| Compound | Symmetry | System | Method | Remark | Surface energy γ [J/m2] |
|---|---|---|---|---|---|
| Ti3NbC4 (100) | Pm-3m | - | DFT (r2SCAN) | - | 1.7 |
| Y2CTe (10-12) | P63/mmc | - | r2SCAN+rVV10 | - | 1.1 |
| Ca4TeS3 (100) | Pm-3m | - | DFT (r2SCAN) | - | 0.3 |
| Ca3Ga2O6 (10-11) | R-3m | - | r2SCAN+rVV10 | perhaps lowered by a distortion | 1.3 |
| Hg2ReO5 (11-1) | P-1 | - | r2SCAN+rVV10 | - | 0.3 |
| Nd3AlSe6 (221) | Cmc21 | - | r2SCAN+rVV10 | - | 0.7 |
| Y3AlO6 | Pnnm | (001) surface | DFT (r2SCAN) | - | 1.5 |
| Cd4ZnTe5 (11-20) | R3m | - | r2SCAN+rVV10 | - | 0.4 |